{"compound": "La1 N1 Pt1", "space_group": "P42/mmc", "method": "DFT (r2SCAN)", "energy of formation [eV/atom]": -1.04}
{"compound": "Al2 Be1 Cu2 Mg1 Se2 Te4", "space_group": "P2", "method": "hybrid DFT (HSE06)", "energy of formation [eV/atom]": -0.68}
{"compound": "α-gallium trifluoride", "method": "r2SCAN+rVV10", "energy of formation [eV/atom]": -2.94, "measured": "formation enthalpy -1163 kJ/mol (298 K)"}
{"compound": "B1 silver(I) chloride", "method": "rev-vdW-DF2", "energy of formation [eV/atom]": -0.54, "measured": "formation enthalpy -127 kJ/mol (298 K)"}
{"compound": "Na3HI2", "space_group": "Cmcm", "system": "no spin", "method": "r2SCAN+rVV10", "energy of formation [eV/atom]": -1.04}
{"compound": "Cs2 Hg1", "space_group": "P-3m1", "method": "r2SCAN+rVV10", "energy of formation [eV/atom]": -0.09}
{"compound": "defect chalcopyrite cadmium thioaluminate", "space_group": "I-4", "method": "DFT (r2SCAN)", "energy of formation [eV/atom]": -1.17}
{"compound": "As4 Nd3 Ni4", "space_group": "Immm", "method": "DFT (r2SCAN)", "energy of formation [eV/atom]": -1.03}
{"compound": "Na2BaNiAl20TiO35", "space_group": "P-1", "method": "DFT (r2SCAN)", "energy of formation [eV/atom]": -3.14}
{"compound": "Ru4SbAs3", "space_group": "Pm", "method": "DFT (r2SCAN)", "energy of formation [eV/atom]": -0.24}
{"compound": "Ca33 Ge1 Mn4 O38", "space_group": "R3", "method": "r2SCAN+U", "energy of formation [eV/atom]": -3.08}
{"compound": "SrHf8C2N8", "space_group": "P2/c", "method": "DFT (r2SCAN)", "energy of formation [eV/atom]": -1.73}
{"compound": "ordered HgTe0.5Se0.5", "space_group": "R3m", "method": "r2SCAN+rVV10", "energy of formation [eV/atom]": -0.18}
{"compound": "Ba1 Nb1 O7 Tc1", "space_group": "R-3", "method": "DFT (r2SCAN)", "energy of formation [eV/atom]": -2.46}
{"compound": "Bi1 Na1 Ni1", "space_group": "Pnma", "method": "DFT (r2SCAN)", "energy of formation [eV/atom]": -0.10}
{"compound": "Be3 N4 W1", "space_group": "I-42m", "method": "DFT (r2SCAN)", "energy of formation [eV/atom]": -0.95}
{"compound": "H4 K6 O5", "space_group": "P63mc", "method": "DFT (r2SCAN)", "energy of formation [eV/atom]": -1.32}
{"compound": "N4 O4 Ti6 Tl1", "space_group": "P-1", "method": "DFT (r2SCAN)", "energy of formation [eV/atom]": -2.30}
{"compound": "P16 Si1 Sr8 Zn15", "space_group": "P3m1", "method": "LAK", "energy of formation [eV/atom]": -0.78}
{"compound": "I2 Nb34 Rb2 Sb9 Te4", "space_group": "Imm2", "method": "r2SCAN+rVV10", "energy of formation [eV/atom]": -0.45}
{"compound": "EuBi11O11(SO3)6F", "space_group": "P1", "method": "DFT (r2SCAN)", "energy of formation [eV/atom]": -1.45}
{"compound": "As4 Ni3 Zr3", "space_group": "I-43d", "method": "r2SCAN+rVV10", "energy of formation [eV/atom]": -0.96}
{"compound": "Bi2Se2S", "space_group": "R-3m", "method": "DFT (r2SCAN)", "energy of formation [eV/atom]": -0.43}
{"compound": "As16 Cr1 Mg4 Sn6 Zn5", "space_group": "P-4", "method": "r2SCAN+rVV10", "energy of formation [eV/atom]": -0.24}
{"compound": "Rh2MnAl", "space_group": "Fm-3m", "method": "DFT (r2SCAN)", "energy of formation [eV/atom]": -0.85}
{"compound": "Ag2 Cd1 Se1 Si1 Te3", "space_group": "Cm", "method": "HSE06+D3", "energy of formation [eV/atom]": -0.23}
{"compound": "Hf2 Si4 Ti1 Zr2", "space_group": "P41212", "method": "DFT (r2SCAN)", "energy of formation [eV/atom]": -0.92}
{"compound": "Rh1 Sn2", "space_group": "I4/mcm", "method": "DFT (r2SCAN)", "energy of formation [eV/atom]": -0.36}
{"compound": "Ca2 Ni7 Rh3", "space_group": "P6/mmm", "method": "DFT (r2SCAN)", "energy of formation [eV/atom]": -0.08}
{"compound": "Hf1 O4 Rb2", "space_group": "Cmcm", "method": "DFT (r2SCAN)", "energy of formation [eV/atom]": -2.29}
{"compound": "Al7 Cs1 Ge2 Si9 Th6", "space_group": "Amm2", "method": "DFT (r2SCAN)", "energy of formation [eV/atom]": -0.47}
{"compound": "Ag1 Au1 Hf1 Te4 Tl2", "space_group": "Pccm", "method": "DFT (r2SCAN)", "energy of formation [eV/atom]": -0.48}